{"formula": "amorphous Al2O3 with 7.2 OH per nm²", "case": "reaction ZnEt2 → ZnEt* + Et* (ZnEt2 = diethylzinc), 1.11 nm² cell, gas at 10 Pa", "xc": "transition-state theory on ωB97M-V//r²SCAN+rVV10", "remark": "r2SCAN+rVV10 missed its lab check on sticking probabilities; an approximate top, which may be no true saddle; one patch of a glass that a learned potential made; other bonds change too; the slab has a lower form; with estimated vibrations", "log10 of the first-order rate constant for reaction of the adsorbed species, in s⁻¹, at 250 °C": 1.9}
{"formula": "bare Co(0001)", "case": "reaction Hf(NMe2)4 → Hf(NMe2)3* + NMe2* (Hf(NMe2)4 = tetrakis(dimethylamido)hafnium) at a full inhibitor layer of aniline (bound by aniline → C6H6N* + ½ H2; 2.0 per nm²), less one molecule per cell,, 1.47 nm² cell, gas at 10 Pa", "xc": "transition-state theory on rev-vdW-DF2//r²SCAN+rVV10", "remark": "not checked against measurements; from a constrained structure, not a true saddle; the top may be a constrained point on the way into the layer; with estimated vibrations", "log10 of the first-order rate constant for reaction of the adsorbed species, in s⁻¹, at 250 °C": 10.4, "log10 of the backward rate constant (s⁻¹) at 250 °C": 8.3}
{"formula": "aminated monoclinic HfO2(001), with 3.8 bridging NH2 and 3.8 bridging OH per nm²", "case": "reaction O-H* + Ru(tmm)(CO)3 → O-Ru(CO)3(tmm·H)* (Ru(tmm)(CO)3 = tricarbonyl(trimethylenemethane)ruthenium), 1.06 nm² cell, gas at 10 Pa", "xc": "transition-state theory on HSE06-D3(BJ)//r²SCAN+rVV10", "remark": "r2SCAN+rVV10 missed its lab check on sticking probabilities; a lower path may exist; a lower, reacted state exists; crowded by its periodic images; the slab has a lower form; with estimated vibrations", "log10 of the first-order rate constant for reaction of the adsorbed species, in s⁻¹, at 250 °C": -10.8}
{"formula": "bare TiN(100) slab", "case": "reaction Ru(cymene)(chd) → Ru(cymene)* + chd* (Ru(cymene)(chd) = (1,3-cyclohexadiene)(p-cymene)ruthenium) at a full inhibitor layer of acetic acid (bound by AcOH → C2H3O2* + ½ H2; 5.6 per nm²), supercell area 1.78 nm², p_gas = 10 Pa", "xc": "transition-state theory on optB88-vdW//r²SCAN+rVV10", "remark": "not checked against measurements; a surface atom is drawn up, over an unknown barrier; from a constrained structure, not a true saddle; its electronic state is in doubt; the inhibitors move aside, over an unknown barrier; with estimated vibrations", "log10 of the first-order rate constant for reaction of the adsorbed species, in s⁻¹, at 250 °C": -50.0}
{"formula": "wurtzite-type CoO(0001) surface with a bridging OH coverage of 5.7 nm⁻² (model of the native oxide of Co)", "case": "reaction O-H* + Mo(NtBu)2(NMe2)2 → O-Mo(NtBu)(NHtBu)(NMe2)2* (Mo(NtBu)2(NMe2)2 = bis(tert-butylimido)bis(dimethylamido)molybdenum), supercell area 1.40 nm², p_gas = 10 Pa", "xc": "transition-state theory on rev-vdW-DF2//r²SCAN+rVV10", "remark": "this method missed its lab check on sticking probabilities; this method nearly closes the oxide's gap; with estimated vibrations", "log10 of the first-order rate constant for reaction of the adsorbed species, in s⁻¹, at 250 °C": 10.5}
{"formula": "Si(100)(2×1) saturated with one NH₂/H pair per dimer (all NH₂ on one side of the row)", "case": "reaction N-H* + MoO2Cl2 → N-MoOCl2(OH)* at a full inhibitor layer of butanethiol (bound by BuSH + NH2* → C4H9S* + NH3; 3.4 per nm²), less one molecule per cell,, supercell area 1.18 nm², p_gas = 10 Pa", "xc": "transition-state theory on HSE06-D3(BJ)//r²SCAN+rVV10", "remark": "not checked against measurements; with estimated vibrations", "log10 of the first-order rate constant for reaction of the adsorbed species, in s⁻¹, at 400 °C": -4.9}
{"formula": "clean (110) surface of tungsten", "case": "reaction [C4H9S]* + MoO2Cl2 → Cl* + [C4H9S]MoO2Cl at a full inhibitor layer of butanethiol (bound by BuSH → C4H9S* + ½ H2; 6.1 per nm²), less one molecule per cell,, supercell area 1.48 nm², p_gas = 10 Pa", "xc": "transition-state theory on optB88-vdW//r²SCAN+rVV10", "remark": "not checked against measurements; from a constrained structure, not a true saddle; the adsorbed precursor is ionized, so this holds only at about one per cell; the reference layer relaxed to a lower form; the top may be a constrained point on the way into the layer; with estimated vibrations", "log10 of the first-order rate constant for reaction of the adsorbed species, in s⁻¹, at 400 °C": 6.9}
{"formula": "clean (111) surface of copper", "case": "reaction [C4H9S]* + TiBr4 → Br* + [C4H9S]TiBr3 at a full inhibitor layer of butanethiol (bound by BuSH → C4H9S* + ½ H2; 6.1 per nm²), less one molecule per cell,, supercell area 1.48 nm², p_gas = 10 Pa", "xc": "transition-state theory on optB88-vdW//r²SCAN+rVV10", "remark": "not checked against measurements; from a constrained structure, not a true saddle; the top may be a constrained point on the way into the layer; with estimated vibrations", "log10 of the first-order rate constant for reaction of the adsorbed species, in s⁻¹, at 400 °C": 2.4, "log10 of the reaction probability at 400 °C": -8.2}
{"formula": "OH-terminated a-MoO₃ (4.1 OH/nm²) as a model for molybdenum native oxide", "case": "reaction O-[C3H9Si]* + MoCl5 → O-MoCl4* + [C3H9Si]Cl at a full inhibitor layer of (dimethylamino)trimethylsilane (bound by SiMe3(NMe2) + H* → SiC3H9* + C2H7N; 2.7 per nm²), supercell area 1.46 nm², p_gas = 10 Pa", "xc": "transition-state theory on optB88-vdW//r²SCAN+rVV10", "remark": "not checked against measurements; an unconfirmed saddle; one patch of a glass that a learned potential made; with estimated vibrations", "log10 of the first-order rate constant for reaction of the adsorbed species, in s⁻¹, at 400 °C": -7.6}
{"formula": "amorphous SiO2 with 4.1 OH per nm²", "case": "reaction O-H* + Ru(tmm)(CO)3 → O-Ru(CO)3(tmm·H)* (Ru(tmm)(CO)3 = tricarbonyl(trimethylenemethane)ruthenium) at a full inhibitor layer of phenylphosphonic acid (bound by PhPO3H2 + OH* → PC6H6O3* + H2O; 3.4 per nm²), less one molecule per cell,, 1.45 nm² cell, gas at 10 Pa", "xc": "transition-state theory on rev-vdW-DF2//r²SCAN+rVV10", "remark": "not checked against measurements; one patch of a glass that a learned potential made; the slab has a lower form; with estimated vibrations", "log10 of the first-order rate constant for reaction of the adsorbed species, in s⁻¹, at 250 °C": -3.3}
{"formula": "disordered RuO₂ layer on Ru(0001), with 3.8 OH per nm² (a model of ruthenium's native oxide)", "case": "reaction O-[C3H9Si]* + Ru(EtCp)2 → O-Ru(EtCp)* + [C3H9Si]EtCp (Ru(EtCp)2 = bis(ethylcyclopentadienyl)ruthenium) at a full inhibitor layer of (dimethylamino)trimethylsilane (bound by SiMe3(NMe2) + H* → SiC3H9* + C2H7N; 2.5 per nm²), less one molecule per cell,, supercell area 1.57 nm², p_gas = 10 Pa", "xc": "transition-state theory on optB88-vdW//r²SCAN+rVV10", "remark": "not checked against measurements; a structure isn't fully relaxed; from a constrained structure, not a true saddle; its electronic state is in doubt; one patch of a glass that a learned potential made; other bonds change too; with estimated vibrations", "log10 of the first-order rate constant for reaction of the adsorbed species, in s⁻¹, at 250 °C": -20.5}
{"formula": "4H-SiC(0001), with one H on each top Si atom", "case": "reaction Si-H* + Hf(NEtMe)4 → Si-NEtMe* + HfH(NEtMe)3 (Hf(NEtMe)4 = tetrakis(ethylmethylamido)hafnium), 1.56 nm² cell, gas at 10 Pa", "xc": "transition-state theory on ωB97M-V//r²SCAN+rVV10", "remark": "r2SCAN+rVV10 missed its lab check on sticking probabilities; a lower path may exist; on the hexagonally stacked one of this polytype's two terraces; with estimated vibrations", "log10 of the first-order rate constant for reaction of the adsorbed species, in s⁻¹, at 250 °C": -15.0}
{"formula": "clean (0001) surface of ruthenium", "case": "reaction Ru-[C4H10Si]* + HfCl4 → Ru-HfCl3* + [C4H10Si]Cl at a full inhibitor layer of butylsilane (bound by SiH3(nBu) → SiC4H10* + H2; 6.3 per nm²), supercell area 1.57 nm², p_gas = 10 Pa", "xc": "transition-state theory on optB88-vdW//r²SCAN+rVV10", "remark": "not checked against measurements; from a constrained structure, not a true saddle; the reference layer relaxed to a lower form; with estimated vibrations", "log10 of the first-order rate constant for reaction of the adsorbed species, in s⁻¹, at 250 °C": -38.3}
{"formula": "molybdenum (110) surface with an ordered (2×1) oxygen adlayer in three-fold hollows at half-monolayer coverage", "case": "reaction MoO2Cl2 → MoO2Cl* + Cl* at a full inhibitor layer of butanethiol (bound by BuSH → C4H9S* + ½ H2; 5.0 per nm²), less one molecule per cell,, supercell area 1.82 nm², p_gas = 10 Pa", "xc": "transition-state theory on rev-vdW-DF2//r²SCAN+rVV10", "remark": "not checked against measurements; from a constrained structure, not a true saddle; the reference layer relaxed to a lower form; the top may be a constrained point on the way into the layer; with estimated vibrations", "log10 of the first-order rate constant for reaction of the adsorbed species, in s⁻¹, at 400 °C": 7.7}
{"formula": "Si0.5Ge0.5(100)-(2×1), with one H on each dimer atom", "case": "reaction Si-H* + Hf(NEtMe)4 → Si-NEtMe* + HfH(NEtMe)3 (Hf(NEtMe)4 = tetrakis(ethylmethylamido)hafnium), 1.22 nm² cell, gas at 10 Pa", "xc": "transition-state theory on rev-vdW-DF2//r²SCAN+rVV10", "remark": "this method missed its lab check on sticking probabilities; a lower path may exist; crowded by its periodic images; one random arrangement of the alloy; with estimated vibrations", "log10 of the first-order rate constant for reaction of the adsorbed species, in s⁻¹, at 250 °C": 4.0}
{"formula": "bare CoSi₂(111) slab with a Si-Co-Si top trilayer", "case": "reaction [C5H14NSi]* + Ru(tmm)(CO)3 → [C5H14NSi]Ru(tmm)(CO)2* + CO (Ru(tmm)(CO)3 = tricarbonyl(trimethylenemethane)ruthenium) at a full inhibitor layer of (dimethylamino)trimethylsilane (bound by SiMe3(NMe2) → SiC5H14N* + H*; 2.7 per nm²), supercell area 1.10 nm², p_gas = 10 Pa", "xc": "transition-state theory on optB88-vdW//r²SCAN+rVV10", "remark": "not checked against measurements; from a constrained structure, not a true saddle; with estimated vibrations", "log10 of the first-order rate constant for reaction of the adsorbed species, in s⁻¹, at 250 °C": -22.2}